Computed values

HSE06 run on InGaSb2 [P-4m2], (2,2) superlattice finished: theoretical band gap = 0.4 eV [measured: Ga0.5In0.5Sb (alloy, F-43m): band gap = 0.43 eV]
optPBE-vdW run on TaAsO5 [P4/nmm], uniaxial strain ∥ [110]: -3.6%, transverse dimensions constant finished: theoretical band gap = 3.6 eV
HSE06 run on InGa3P4 [Pmm2] finished: theoretical band gap = 2.2 eV
r2SCAN run on Fr2CsRbPt2H4 [Amm2] finished: theoretical band gap = 1.5 eV